Computed values

Si: the Si(001) surface with 1 Al, 2 O and 1 H added, structure 709ccd; PBEsol; energy from the start: -0.01 eV